Calculated properties

Task: estimate the r²SCAN molecular dynamics result for the recoil ejection of Cu from the surface of bare Cu(100) slab (kick along the outward normal to the Cu atom, which has 8 Cu-Cu bonds to the surface and is outermost, 1.01 nm² cell at 0 K) (remark: this method missed its lab check on differences between elements' cohesive energies; may be off, as the trajectory didn't conserve energy well; from the kinematics of one elastic head-on hit from behind, so not a sputtering threshold).
Answer: minimum He ion energy to give the threshold recoil 22.6 eV, minimum Ne ion energy to give the threshold recoil 6.90 eV, minimum Ar ion energy to give the threshold recoil 5.32 eV, minimum Kr ion energy to give the threshold recoil 5.15 eV, minimum Xe ion energy to give the threshold recoil 5.74 eV and minimum electron energy to give the threshold recoil 130 keV

Task: estimate the r²SCAN molecular dynamics result for the recoil ejection of Cl from the surface of α-cristobalite SiO2(101) with 4.9 single silanols per nm², then modified (added HCl: 1.2 per nm²) (kick along the outward normal to the Cl atom, which has no covalent bonds to the surface and is outermost, 1.63 nm² cell at 0 K) (remark: not checked against measurements; it's an ion on the surface but leaves neutral, so this includes moving an electron; from the kinematics of one elastic head-on hit from behind, so not a sputtering threshold).
Answer: minimum He ion energy to give the threshold recoil 16.7 eV, minimum Ne ion energy to give the threshold recoil 6.60 eV, minimum Ar ion energy to give the threshold recoil 6.13 eV, minimum Kr ion energy to give the threshold recoil 7.31 eV, minimum Xe ion energy to give the threshold recoil 9.12 eV and minimum electron energy to give the threshold recoil 90.6 keV

Q: What does r²SCAN molecular dynamics give for the recoil ejection of Se from the surface of WSe2 in the monolayer limit (kick 25° from the outward normal at a random open azimuth to the Se atom, which has 3 Se-W bonds to the surface and is outermost, 1.51 nm² cell at 0 K) (remark: not checked against measurements; from the kinematics of one elastic head-on hit from behind, so not a sputtering threshold)?
A: The minimum He ion energy to give the threshold recoil is 34.3 eV, the minimum Ne ion energy to give the threshold recoil is 9.72 eV, the minimum Ar ion energy to give the threshold recoil is 7.06 eV, the minimum Kr ion energy to give the threshold recoil is 6.31 eV, the minimum Xe ion energy to give the threshold recoil is 6.72 eV and the minimum electron energy to give the threshold recoil is 191 keV.

Task: estimate the r²SCAN molecular dynamics result for the recoil ejection of C from the surface of bare 4H-SiC(11-20) (C knocked outward at 0° to the surface normal, no atom higher, 3 C-Si bonds to the substrate, 1.07 nm² supercell at 0 K) (remark: not checked against measurements; from the kinematics of one elastic head-on hit from behind, so not a sputtering threshold).
Answer: minimum He ion energy to give the threshold recoil 14.2 eV, minimum Ne ion energy to give the threshold recoil 11.4 eV, minimum Ar ion energy to give the threshold recoil 15.0 eV, minimum Kr ion energy to give the threshold recoil 24.4 eV, minimum Xe ion energy to give the threshold recoil 34.8 eV and minimum electron energy to give the threshold recoil 55.5 keV

Q: What does r²SCAN molecular dynamics give for the recoil ejection of Br from the surface of initially bare monoclinic HfO2(-111), then modified (O replaced by 2 Br: 0.8 per nm²) (Br sitting 0.20 Å below the top atom, 2-fold coordinated to substrate Hf, kicked straight out along the normal, lateral cell area 1.31 nm², 0 K) (remark: not checked against measurements; the fragment may still share charge with the slab where its flight was stopped; from the kinematics of one elastic head-on hit from behind, so not a sputtering threshold)?
A: The minimum He ion energy to give the threshold recoil is 32.3 eV, the minimum Ne ion energy to give the threshold recoil is 9.10 eV, the minimum Ar ion energy to give the threshold recoil is 6.60 eV, the minimum Kr ion energy to give the threshold recoil is 5.87 eV, the minimum Xe ion energy to give the threshold recoil is 6.23 eV and the minimum electron energy to give the threshold recoil is 181 keV.

Task: estimate the r²SCAN molecular dynamics result for the recoil ejection of H from the surface of H-terminated Si(111) (one H per surface Si) after addition of 2.6 HF per nm² (H recoil perpendicular to and away from the surface, site 1.44 Å below the outermost atom, 1 H–Si surface bond, cell area 1.15 nm², 0 K) (remark: this method missed its lab check on differences between elements' cohesive energies; from the kinematics of one elastic head-on hit from behind, so not a sputtering threshold).
Answer: minimum He ion energy to give the threshold recoil 5.88 eV, minimum Ne ion energy to give the threshold recoil 20.9 eV, minimum Ar ion energy to give the threshold recoil 39.4 eV, minimum Kr ion energy to give the threshold recoil 80.4 eV, minimum Xe ion energy to give the threshold recoil 125 eV and minimum electron energy to give the threshold recoil 1.73 keV

Task: estimate the r²SCAN molecular dynamics result for the recoil ejection of W from the surface of bare W(100) slab (kick along the outward normal to the W atom, which has 9 W-W bonds to the surface and is outermost, 0.80 nm² cell at 0 K) (remark: this method missed its lab check on differences between elements' cohesive energies; r2SCAN probably overstates the slab's magnetism; the free atom's calculated spin isn't the real one's; from the kinematics of one elastic head-on hit from behind, so not a sputtering threshold).
Answer: minimum He ion energy to give the threshold recoil 102 eV, minimum Ne ion energy to give the threshold recoil 24.0 eV, minimum Ar ion energy to give the threshold recoil 14.6 eV, minimum Kr ion energy to give the threshold recoil 9.94 eV, minimum Xe ion energy to give the threshold recoil 8.79 eV and minimum electron energy to give the threshold recoil 486 keV

Task: estimate the r²SCAN molecular dynamics result for the recoil ejection of Cl from the surface of initially clean Ru(0001) with 11.9 Cl atoms added per nm² (0.76 nm² slab at 0 K, outermost Cl launched along the outward normal, 1 bond to substrate Ru) (remark: this method missed its lab check on differences between elements' cohesive energies; from the kinematics of one elastic head-on hit from behind, so not a sputtering threshold).
Answer: minimum He ion energy to give the threshold recoil 7.82 eV, minimum Ne ion energy to give the threshold recoil 3.09 eV, minimum Ar ion energy to give the threshold recoil 2.86 eV, minimum Kr ion energy to give the threshold recoil 3.41 eV, minimum Xe ion energy to give the threshold recoil 4.26 eV and minimum electron energy to give the threshold recoil 44.2 keV